{"compound": "Rh₄F₂₀ crystal", "system": "molecular solid, P21/c, 2 f.u. per primitive cell", "method": "rev-vdW-DF2", "mean r(Rh–F) [Å]": 1.903, "smallest intermolecular F–F separation [Å]": 2.83, "nearest Rh–F distance between neighboring molecules [Å]": 3.52}